Task: estimate the vdW-DF result for Ta2NbC3 (P-62c) (on the lattice of Ta2NbN3).
Answer: density of states within about 0.4 eV of the Fermi level 0.558 states/eV per atom

Q: What does r2SCAN give for Hf3 Nb1 O8 (P-4m2, No. 115) ((001) plane strained biaxially by +2%, remaining dimensions unchanged) (remark: doubtful: the average over energy may be far from the value at the Fermi level itself, and can even change the other way)?
A: The density of states within about 0.4 eV of the Fermi level is 0.252 states/eV per atom.

Task: estimate the WC result for ZnMnSeTe (R-3m) (spins ferromagnetic).
Answer: density of states within about 0.4 eV of the Fermi level 0.487 states/eV per atom, spin polarisation near the Fermi level -15.28 % and largest spin moment on one atom 3.858 μB

Task: estimate the r2SCAN result for Ta3AlC2 (P63/mmc) (-1% uniaxial strain along [0001]).
Answer: density of states within about 0.4 eV of the Fermi level 0.181 states/eV per atom, energy relative to the unstrained cell 1.455 meV/atom and uniaxial stress, positive in tension -3.430 GPa

Task: estimate the PW91 result for GaVTe4 (P2/m) (-1% uniaxial strain along [001]).
Answer: density of states within about 0.4 eV of the Fermi level 0.573 states/eV per atom and largest spin moment on one atom 1.591 μB

Q: What does PBEsol give for Cr1 Fe1 Ni2 P2 (P-62m, No. 189)?
A: The density of states within about 0.4 eV of the Fermi level is 0.797 states/eV per atom, the spin polarisation near the Fermi level is -21.34 % and the largest spin moment on one atom is 1.643 μB.

Task: estimate the PBEsol result for Fe2 Mn1 (C2/m, No. 12).
Answer: density of states within about 0.4 eV of the Fermi level 1.141 states/eV per atom and largest spin moment on one atom 1.423 μB

Task: estimate the r2SCAN result for Pb1 Si1 Sn1 (P3m1, No. 156) (using the SnGeSi cell parameters).
Answer: density of states within about 0.4 eV of the Fermi level 0.139 states/eV per atom

Q: What does LDA give for Al3 In3 N5 P1 (P3m1, No. 156)?
A: The density of states within about 0.4 eV of the Fermi level is 0.119 states/eV per atom.

Q: What does PBE give for Nb1 Si8 Ta2 Ti1 (C222, No. 21) (biaxial ε_∥ = -3.6%, (010) plane)?
A: The density of states within about 0.4 eV of the Fermi level is 0.291 states/eV per atom, the energy relative to the unstrained cell is 59.19 meV/atom and the mean in-plane stress, positive in tension is -19.19 GPa.

Task: estimate the PBE result for Ag1 O4 V2 (I4_1/amd, No. 141) (collinear AFM, moments changing sign from one (001) plane to the next).
Answer: density of states within about 0.4 eV of the Fermi level 0.816 states/eV per atom, largest spin moment on one atom 1.309 μB and energy relative to the ferromagnetic start 40.56 meV per V atom

Task: estimate the PBE result for Mn1 Ni5 Pt6 (P4/mmm, No. 123).
Answer: density of states within about 0.4 eV of the Fermi level 1.367 states/eV per atom, spin polarisation near the Fermi level -35.41 % and largest spin moment on one atom 3.667 μB

Task: estimate the PBE result for FeNiO2 (C2/m) (remark: doubtful).
Answer: density of states within about 0.4 eV of the Fermi level 0.706 states/eV per atom

Q: What does SCAN give for Nb1 O4 Ti1 (Pmma, No. 51) (-2.25% uniaxial deformation along [010]) (remark: doubtful: the average over energy may be far from the value at the Fermi level itself, and can even change the other way)?
A: The density of states within about 0.4 eV of the Fermi level is 0.602 states/eV per atom.

Task: estimate the PBEsol result for Fe3 Ga1 Zr2 (P6_3/mmc, No. 194) ((10-10) plane strained biaxially by +2.4%, remaining dimensions unchanged).
Answer: density of states within about 0.4 eV of the Fermi level 0.744 states/eV per atom, spin polarisation near the Fermi level -0.64 %, largest spin moment on one atom 1.636 μB, energy relative to the unstrained cell 18.98 meV/atom and mean in-plane stress, positive in tension 8.412 GPa

Task: estimate the PBEsol result for TaNbIn2Se4 (P-6m2) (at 4.5 GPa).
Answer: density of states within about 0.4 eV of the Fermi level 0.337 states/eV per atom

Task: estimate the r2SCAN result for Ge6 Hf4 Ni7 (Im-3m, No. 229).
Answer: density of states within about 0.4 eV of the Fermi level 0.723 states/eV per atom

Q: What does PW91 give for Au1 Co1 Cu2 P2 (Pmn2_1, No. 31)?
A: The density of states within about 0.4 eV of the Fermi level is 0.520 states/eV per atom.

Q: What does PBEsol give for Cr1 N1 O4 (Cmcm, No. 63)?
A: The density of states within about 0.4 eV of the Fermi level is 0.317 states/eV per atom, the spin polarisation near the Fermi level is 78.39 % and the largest spin moment on one atom is 1.158 μB.

Task: estimate the r2SCAN result for B3 Fe4 (C2/c, No. 15).
Answer: density of states within about 0.4 eV of the Fermi level 0.467 states/eV per atom, spin polarisation near the Fermi level -27.35 % and largest spin moment on one atom 2.167 μB

Q: What does LDA give for ordered VS0.5Se1.5 (P-3m1, No. 164)?
A: The density of states within about 0.4 eV of the Fermi level is 0.667 states/eV per atom, the spin polarisation near the Fermi level is -8.82 % and the largest spin moment on one atom is 0.605 μB.

Task: estimate the LAK result for Hf3 Mo1 N4 (Pmn2_1, No. 31) (+2.4% uniaxial deformation along [001]).
Answer: density of states within about 0.4 eV of the Fermi level 0.354 states/eV per atom

Q: What does r2SCAN give for rhombohedral Sb (R-3m, No. 166) (remark: doubtful)?
A: The density of states within about 0.4 eV of the Fermi level is 0.128 states/eV per atom and the energy relative to the Pm-3m structure is -84.23 meV/atom.

Task: estimate the optB88-vdW result for Mn2RuPtP2 (Pmn21).
Answer: density of states within about 0.4 eV of the Fermi level 0.477 states/eV per atom, spin polarisation near the Fermi level -22.00 % and largest spin moment on one atom 2.991 μB